MS-PBEl gives an iron atom occupying a magnesium lattice site (Fe_Mg) in Mg3N2 (Ia-3) (site fraction 1/24) a cell spin magnetic moment of 4 Bohr magnetons and a maximum site-projected spin moment of 3.316 Bohr magnetons. HISS gives a (100)-oriented Mg4NiO5 surface (C2/m) (8.6 Å thin film) a maximum site-projected spin moment of 1.707 Bohr magnetons. SevenNet-0 (machine-learned potential) predicts that YZnAsO (R-3m) has a formation energy per atom of -1.83 eV/atom. r²SCAN+D3(BJ)-ATM gives a (11-20)-oriented In5NP4 surface (R3m) (8.1 Å thin film) a calculated lowest direct band-gap energy E_dir of 1.167 eV. SG4 gives neutral antisite selenium on the sulfur sublattice (Se_S) in Y4N2S2Se (C2/m) (periodic cell with 27 atoms) a calculated widest DOS gap near the Fermi level E_F of 1.325 eV and a calculated gap between the highest occupied and lowest unoccupied levels of 1.325 eV. PET-OMat-S (machine-learned potential) gives a (100)-oriented MgNb2Ir2 surface (P4/mbm) (11.5 Å thin film) a γ_surf of 2.31 J/m². vdW-DF2 gives a (10-10)-oriented TaFeB surface (P-62m) (20.5 Å thin film) a calculated band gap of 0.00 eV. DFT-LDA predicts that a (11-20)-oriented Zr4GaPN2 surface (P-6m2) (8.3 Å thin film) has a DOS within ~0.2 eV of E_F of 0.478 states/eV per atom.